DFT results

scalar-relativistic r2SCAN predicts that an isolated pair of neutral Ca and Os atoms (lowest electronic state found, spin-unrestricted) has a ⟨S²⟩(R = 1.3 Å) of 0.00, a ⟨S²⟩(R = 1.4 Å) of 0.00, a ⟨S²⟩(R = 1.5 Å) of 0.00, a ⟨S²⟩(R = 1.6 Å) of 0.00, a ⟨S²⟩(R = 1.8 Å) of 2.03 and a ⟨S²⟩(R = 2 Å) of 2.05.

scalar-relativistic r2SCAN gives an isolated Ne⁰–Br⁰ atom pair (spin treatment: unrestricted, state: lowest found) a ⟨S²⟩(R = 0.15 Å) of 3.75, a ⟨S²⟩(R = 0.2 Å) of 3.75, a ⟨S²⟩(R = 0.25 Å) of 0.75, a ⟨S²⟩(R = 0.3 Å) of 0.75, a ⟨S²⟩(R = 0.35 Å) of 0.76 and a ⟨S²⟩(R = 0.4 Å) of 0.76.

scalar-relativistic r2SCAN predicts that an isolated Ir⁰–Au⁰ atom pair (spin treatment: unrestricted, state: lowest found) has a ⟨S²⟩(R = 1.6 Å) of 2.10, a ⟨S²⟩(R = 1.8 Å) of 2.16, a ⟨S²⟩(R = 2 Å) of 2.04, a ⟨S²⟩(R = 2.2 Å) of 2.03 and a ⟨S²⟩(R = 2.4 Å) of 2.03.

scalar-relativistic r2SCAN predicts that an isolated Se⁰–Te⁰ atom pair (spin treatment: unrestricted, state: lowest found) has a ⟨S²⟩(R = 0.7 Å) of 2.02, a ⟨S²⟩(R = 0.8 Å) of 2.02, a ⟨S²⟩(R = 0.9 Å) of 2.01, a ⟨S²⟩(R = 1 Å) of 2.01, a ⟨S²⟩(R = 1.1 Å) of 2.01 and a ⟨S²⟩(R = 1.2 Å) of 2.01.

scalar-relativistic r2SCAN gives an isolated pair of neutral F and Cd atoms (lowest electronic state found, spin-unrestricted) a ⟨S²⟩(R = 1.1 Å) of 0.75, a ⟨S²⟩(R = 1.2 Å) of 0.75, a ⟨S²⟩(R = 1.3 Å) of 0.75, a ⟨S²⟩(R = 1.4 Å) of 0.75, a ⟨S²⟩(R = 1.5 Å) of 0.75 and a ⟨S²⟩(R = 1.6 Å) of 0.75.

scalar-relativistic r2SCAN gives an isolated He⁰–V⁰ atom pair (spin treatment: unrestricted, state: lowest found) a ⟨S²⟩(R = 1.2 Å) of 8.75, a ⟨S²⟩(R = 1.3 Å) of 8.75, a ⟨S²⟩(R = 1.4 Å) of 8.75, a ⟨S²⟩(R = 1.5 Å) of 8.75, a ⟨S²⟩(R = 1.6 Å) of 8.75 and a ⟨S²⟩(R = 1.8 Å) of 8.75.

scalar-relativistic r2SCAN gives an isolated pair of neutral Te and Ta atoms (lowest electronic state found, spin-unrestricted) a ⟨S²⟩(R = 0.9 Å) of 0.75, a ⟨S²⟩(R = 1 Å) of 0.75, a ⟨S²⟩(R = 1.1 Å) of 0.75, a ⟨S²⟩(R = 1.2 Å) of 0.78, a ⟨S²⟩(R = 1.3 Å) of 0.80 and a ⟨S²⟩(R = 1.4 Å) of 3.77.

scalar-relativistic r2SCAN gives an isolated Mo⁰–Os⁰ atom pair (spin treatment: unrestricted, state: lowest found) a ⟨S²⟩(R = 1.4 Å) of 2.01, a ⟨S²⟩(R = 1.5 Å) of 2.01, a ⟨S²⟩(R = 1.6 Å) of 2.01, a ⟨S²⟩(R = 1.8 Å) of 2.09 and a ⟨S²⟩(R = 2 Å) of 2.77.

scalar-relativistic r2SCAN predicts that an isolated P⁰–Sn⁰ atom pair (spin treatment: unrestricted, state: lowest found) has a ⟨S²⟩(R = 2 Å) of 0.76 and a ⟨S²⟩(R = 2.2 Å) of 0.76.

scalar-relativistic r2SCAN gives an isolated He⁰–F⁰ atom pair (spin treatment: unrestricted, state: lowest found) a ⟨S²⟩(R = 2 Å) of 0.75 and a ⟨S²⟩(R = 2.2 Å) of 0.75.

scalar-relativistic r2SCAN predicts that an isolated Si⁰–Lu⁰ atom pair (spin treatment: unrestricted, state: lowest found) has a ⟨S²⟩(R = 0.6 Å) of 3.76, a ⟨S²⟩(R = 0.7 Å) of 3.77, a ⟨S²⟩(R = 0.8 Å) of 3.77, a ⟨S²⟩(R = 0.9 Å) of 3.78, a ⟨S²⟩(R = 1 Å) of 0.76 and a ⟨S²⟩(R = 1.1 Å) of 0.77.

scalar-relativistic r2SCAN predicts that an isolated Si⁰–Sb⁰ atom pair (spin treatment: unrestricted, state: lowest found) has a ⟨S²⟩(R = 1.3 Å) of 0.76, a ⟨S²⟩(R = 1.4 Å) of 0.76, a ⟨S²⟩(R = 1.5 Å) of 0.76, a ⟨S²⟩(R = 1.6 Å) of 0.76, a ⟨S²⟩(R = 1.8 Å) of 0.76 and a ⟨S²⟩(R = 2 Å) of 0.76.

scalar-relativistic r2SCAN gives an isolated Co⁰–Br⁰ atom pair (spin treatment: unrestricted, state: lowest found) a ⟨S²⟩(R = 0.25 Å) of 0.00, a ⟨S²⟩(R = 0.3 Å) of 0.00, a ⟨S²⟩(R = 0.35 Å) of 2.00, a ⟨S²⟩(R = 0.4 Å) of 2.01, a ⟨S²⟩(R = 0.45 Å) of 6.00 and a ⟨S²⟩(R = 0.5 Å) of 0.00.

scalar-relativistic r2SCAN predicts that an isolated Li⁰–Ca⁰ atom pair (spin treatment: unrestricted, state: lowest found) has a ⟨S²⟩(R = 1.3 Å) of 3.75, a ⟨S²⟩(R = 1.4 Å) of 3.75, a ⟨S²⟩(R = 1.5 Å) of 3.75, a ⟨S²⟩(R = 1.6 Å) of 3.75, a ⟨S²⟩(R = 1.8 Å) of 0.95 and a ⟨S²⟩(R = 2 Å) of 0.97.

scalar-relativistic r2SCAN predicts that an isolated F⁰–Au⁰ atom pair (spin treatment: unrestricted, state: lowest found) has a ⟨S²⟩(R = 0.6 Å) of 0.00, a ⟨S²⟩(R = 0.7 Å) of 0.00, a ⟨S²⟩(R = 0.8 Å) of 0.00, a ⟨S²⟩(R = 0.9 Å) of 0.00, a ⟨S²⟩(R = 1 Å) of 0.00 and a ⟨S²⟩(R = 1.1 Å) of 0.00.

scalar-relativistic r2SCAN gives an isolated pair of neutral Ag and Os atoms (lowest electronic state found, spin-unrestricted) a ⟨S²⟩(R = 0.9 Å) of 3.76, a ⟨S²⟩(R = 1 Å) of 3.76, a ⟨S²⟩(R = 1.1 Å) of 3.76, a ⟨S²⟩(R = 1.2 Å) of 3.75, a ⟨S²⟩(R = 1.3 Å) of 3.76 and a ⟨S²⟩(R = 1.4 Å) of 3.76.

scalar-relativistic r2SCAN gives an isolated K⁰–Xe⁰ atom pair (spin treatment: unrestricted, state: lowest found) a ⟨S²⟩(R = 0.6 Å) of 0.76, a ⟨S²⟩(R = 0.7 Å) of 0.75, a ⟨S²⟩(R = 0.8 Å) of 0.75, a ⟨S²⟩(R = 0.9 Å) of 0.75, a ⟨S²⟩(R = 1 Å) of 0.75 and a ⟨S²⟩(R = 1.1 Å) of 3.76.

scalar-relativistic r2SCAN predicts that an isolated neutral Sr–Sr atom pair (spin treatment: unrestricted, state: lowest found) has a ⟨S²⟩(R = 3.5 Å) of 1.17, a ⟨S²⟩(R = 3.75 Å) of 0.00 and a ⟨S²⟩(R = 4 Å) of 0.00.

scalar-relativistic r2SCAN gives an isolated N⁰–Y⁰ atom pair (spin treatment: unrestricted, state: lowest found) a ⟨S²⟩(R = 0.15 Å) of 2.00, a ⟨S²⟩(R = 0.2 Å) of 2.00, a ⟨S²⟩(R = 0.25 Å) of 6.00, a ⟨S²⟩(R = 0.3 Å) of 2.00, a ⟨S²⟩(R = 0.35 Å) of 2.01 and a ⟨S²⟩(R = 0.4 Å) of 2.01.

scalar-relativistic r2SCAN predicts that an isolated Y⁰–Ag⁰ atom pair (spin treatment: unrestricted, state: lowest found) has a ⟨S²⟩(R = 1.3 Å) of 2.03, a ⟨S²⟩(R = 1.4 Å) of 2.08, a ⟨S²⟩(R = 1.5 Å) of 2.01, a ⟨S²⟩(R = 1.6 Å) of 2.01, a ⟨S²⟩(R = 1.8 Å) of 2.01 and a ⟨S²⟩(R = 2 Å) of 0.79.

scalar-relativistic r2SCAN predicts that an isolated pair of neutral Ge and Nb atoms (lowest electronic state found, spin-unrestricted) has a ⟨S²⟩(R = 0.3 Å) of 0.76, a ⟨S²⟩(R = 0.35 Å) of 0.77, a ⟨S²⟩(R = 0.4 Å) of 0.76, a ⟨S²⟩(R = 0.45 Å) of 0.75, a ⟨S²⟩(R = 0.5 Å) of 0.75 and a ⟨S²⟩(R = 0.6 Å) of 0.76.

scalar-relativistic r2SCAN gives an isolated Kr⁰–Ru⁰ atom pair (spin treatment: unrestricted, state: lowest found) (remark: the basis may hold a barely bound electron too tightly) a ⟨S²⟩(R = 0.35 Å) of 1.00.

scalar-relativistic r2SCAN gives an isolated Ar⁰–Sc⁰ atom pair (spin treatment: unrestricted, state: lowest found) a ⟨S²⟩(R = 0.2 Å) of 3.75, a ⟨S²⟩(R = 0.25 Å) of 0.75, a ⟨S²⟩(R = 0.3 Å) of 0.75, a ⟨S²⟩(R = 0.35 Å) of 0.75, a ⟨S²⟩(R = 0.4 Å) of 0.75 and a ⟨S²⟩(R = 0.45 Å) of 1.11.

scalar-relativistic r2SCAN gives an isolated pair of neutral Al and Os atoms (lowest electronic state found, spin-unrestricted) a ⟨S²⟩(R = 0.6 Å) of 0.76, a ⟨S²⟩(R = 0.7 Å) of 0.93, a ⟨S²⟩(R = 0.8 Å) of 0.81, a ⟨S²⟩(R = 0.9 Å) of 0.77, a ⟨S²⟩(R = 1 Å) of 0.76 and a ⟨S²⟩(R = 1.1 Å) of 0.76.

scalar-relativistic r2SCAN gives an isolated Na⁰–La⁰ atom pair (spin treatment: unrestricted, state: lowest found) a ⟨S²⟩(R = 1.1 Å) of 6.00, a ⟨S²⟩(R = 1.2 Å) of 2.21, a ⟨S²⟩(R = 1.3 Å) of 2.20, a ⟨S²⟩(R = 1.4 Å) of 2.21, a ⟨S²⟩(R = 1.5 Å) of 2.34 and a ⟨S²⟩(R = 1.6 Å) of 2.28.

scalar-relativistic r2SCAN gives an isolated Sc⁰–Ni⁰ atom pair (spin treatment: unrestricted, state: lowest found) a ⟨S²⟩(R = 0.5 Å) of 3.76, a ⟨S²⟩(R = 0.6 Å) of 0.77, a ⟨S²⟩(R = 0.7 Å) of 0.76, a ⟨S²⟩(R = 0.8 Å) of 0.76, a ⟨S²⟩(R = 0.9 Å) of 0.77 and a ⟨S²⟩(R = 1 Å) of 0.77.

scalar-relativistic r2SCAN predicts that an isolated pair of neutral F and Zn atoms (lowest electronic state found, spin-unrestricted) has a ⟨S²⟩(R = 1 Å) of 0.75, a ⟨S²⟩(R = 1.1 Å) of 0.75, a ⟨S²⟩(R = 1.2 Å) of 0.75, a ⟨S²⟩(R = 1.3 Å) of 0.75, a ⟨S²⟩(R = 1.4 Å) of 0.75 and a ⟨S²⟩(R = 1.5 Å) of 0.75.

scalar-relativistic r2SCAN gives an isolated pair of neutral C and Xe atoms (lowest electronic state found, spin-unrestricted) a ⟨S²⟩(R = 1 Å) of 2.01, a ⟨S²⟩(R = 1.1 Å) of 2.01, a ⟨S²⟩(R = 1.2 Å) of 2.01, a ⟨S²⟩(R = 1.3 Å) of 2.02, a ⟨S²⟩(R = 1.4 Å) of 2.02 and a ⟨S²⟩(R = 1.5 Å) of 2.02.

scalar-relativistic r2SCAN gives an isolated Na⁰–K⁰ atom pair (spin treatment: unrestricted, state: lowest found) a ⟨S²⟩(R = 0.4 Å) of 2.00, a ⟨S²⟩(R = 0.45 Å) of 2.23, a ⟨S²⟩(R = 0.5 Å) of 2.01, a ⟨S²⟩(R = 0.6 Å) of 2.00, a ⟨S²⟩(R = 0.7 Å) of 2.00 and a ⟨S²⟩(R = 0.8 Å) of 0.00.

scalar-relativistic r2SCAN gives an isolated Cr⁰–Y⁰ atom pair (spin treatment: unrestricted, state: lowest found) a ⟨S²⟩(R = 0.6 Å) of 0.75, a ⟨S²⟩(R = 0.7 Å) of 0.75, a ⟨S²⟩(R = 0.8 Å) of 0.76, a ⟨S²⟩(R = 0.9 Å) of 0.76, a ⟨S²⟩(R = 1 Å) of 0.75 and a ⟨S²⟩(R = 1.1 Å) of 0.75.

scalar-relativistic r2SCAN predicts that an isolated Si⁰–Ag⁰ atom pair (spin treatment: unrestricted, state: lowest found) has a ⟨S²⟩(R = 1.1 Å) of 3.76, a ⟨S²⟩(R = 1.2 Å) of 3.76, a ⟨S²⟩(R = 1.3 Å) of 3.76, a ⟨S²⟩(R = 1.4 Å) of 3.76, a ⟨S²⟩(R = 1.5 Å) of 3.76 and a ⟨S²⟩(R = 1.6 Å) of 0.76.

scalar-relativistic r2SCAN gives an isolated Zn⁰–Rh⁰ atom pair (spin treatment: unrestricted, state: lowest found) a ⟨S²⟩(R = 0.3 Å) of 0.75, a ⟨S²⟩(R = 0.35 Å) of 3.76, a ⟨S²⟩(R = 0.4 Å) of 3.76, a ⟨S²⟩(R = 0.45 Å) of 3.76, a ⟨S²⟩(R = 0.5 Å) of 0.76 and a ⟨S²⟩(R = 0.6 Å) of 0.76.